First-principles data

Ti$_{4}$Al$_{3}$ in I4/mmm
functional: PET-OMat-S (machine-learned potential)
bulk modulus: 100 GPa

ordered Sr$_{0.25}$Ca$_{0.75}$S in P4/mmm, [110] axis strained uniaxially by -0.75%
functional: vdW-DF2
lowest optical phonon at the zone centre (negative if imaginary): 72.69 cm⁻¹

PNO in I2$_{1}$2$_{1}$2$_{1}$, [100] axis strained uniaxially by -1.6%
functional: PBEsol+D3(BJ)
calculated smallest direct gap: 5.535 eV

GaAl$_{2}$BN$_{4}$ in I-42m, biaxially strained by -3% in the (001) plane
functional: DFT-r2SCAN
volume: 9.0 Å³ per atom

HgGaAlS3Se in P1
functional: DFT-HSE06
calculated band gap: 2.61 eV

La$_{2}$Ni$_{2}$Sn in Immm
functional: DFT-PBEsol
bulk modulus: 82 GPa

Sn$_{2}$Ge$_{5}$C in Cmm2
functional: DFT-r2SCAN
volume: 22.4 Å³ per atom

NiRhSi$_{4}$ in P4/mmm
functional: DFT-PBEsol
shear modulus (Hill average): 49.95 GPa
Young's modulus (Hill average): 136.7 GPa
highest zone-centre vibration of the computed cell: 427.9 cm⁻¹
energy of mixing from NiSi2 and RhSi2 in the Fm-3m structure: -25.39 meV/atom
Poisson's ratio (Hill average): 0.368
longitudinal speed of sound in a polycrystal: 6.626 km/s

Hf$_{2}$PtS$_{5}$Se in P3m1, [1-100] axis strained uniaxially by +1%
functional: rVV10
remark: without LO-TO splitting
highest zone-center phonon: 317 cm⁻¹

K$_{2}$Se$_{2}$P$_{2}$TeS in P1
functional: DFT-PBEsol
remark: doubtful
electron effective mass: 0.96 electron masses

W$_{2}$CoRu$_{5}$ in I4/mmm
functional: DFT-HSE06
density of states within about 0.4 eV of the Fermi level: 0.616 states/eV per atom
shear modulus (Hill average): 183.5 GPa
Young's modulus (Hill average): 467.5 GPa
elastic constant C11: 633.4 GPa
elastic constant C12: 121.2 GPa
elastic constant C13: 274.4 GPa

Ca$_{2}$LuWO$_{6}$ in C2/m
functional: DFT-r2SCAN
lowest optical phonon at the zone centre (negative if imaginary): 97.49 cm⁻¹